{"formula": "2H-tungsten diselenide", "case": "N-for-Se substitution, 2H polytype, at the measured lattice, charge 0, C3v symmetry, local vibrational mode: the highest of 3", "xc": "PBEsol", "vibrational frequency in the harmonic approximation [cm⁻¹]": 576}
{"formula": "zincblende gallium phosphide", "sg": "No. 216", "case": "H–Si defect pair (H_i–Si_Ga), charge 0, C3v symmetry, local vibrational mode: the 4th highest of 4, mostly of atoms other than the defect's H and Si, in a phonon gap", "xc": "r2SCAN", "remark": "its lab check passed, but had no case like this", "vibrational frequency in the harmonic approximation [cm⁻¹]": 283}